crystal & symmetry & theory & theoretical VBM–CBM gap [eV] & measured \\
\hline
InNbOF4 & P21/c & HSE & 2.96 & - \\
H3TaTi & No. 25 & r²SCAN & 0.00 & - \\
F2O3Pb2Se & No. 8 & HSE & 3.89 & - \\
Br3Cl3In2Zr & No. 1 & r2SCAN+rVV10 & 2.52 & - \\
TlInSn2S4 & C2/m & HSE & 0.92 & - \\
LiCa2CuP2 & Pnma & r²SCAN & 0.84 & - \\
BaBiSb2Sr & No. 44 & r2SCAN+rVV10 & 0.00 & - \\
ThOsSi & P4/nmm & r²SCAN & 0.00 & - \\
Rb2CdGe4 & Imm2 & HSE & 1.61 & - \\
Cl4PbSn & No. 10 & G0W0 with spin-orbit coupling & 3.66 & - \\
Ba2O3Pb & No. 8 & r²SCAN & 2.82 & - \\
wurtzite MgSe & P63mc & HSE & 3.64 & MgSe (zinc blende, F-43m): band gap = 4.05 eV (300 K) \\
SbTcZr & No. 216 & r²SCAN & 0.00 & - \\
O6SbSr2Y & No. 148 & G0W0 with spin-orbit coupling & 6.47 & - \\
Zr2B2C & R-3m & r²SCAN & 0.00 & - \\
As4BaBe4Ca & No. 164 & GW (G0W0 from r2SCAN) & 0.78 & - \\